{"formula": "low-density amorphous structure of InGaZnO4 at 5.24 grams per cubic centimetre", "case": "Ga atom (bonded to 4 O at 1.82 to 1.89 Å) (the 3rd highest in coupling of 3 such), defect-free, quenched sample 7", "xc": "LAK on r2SCAN geometries", "remark": "such values missed their lab check; a learned potential made the glass", "⁷¹Ga quadrupolar coupling constant C_Q [MHz]": -17.4}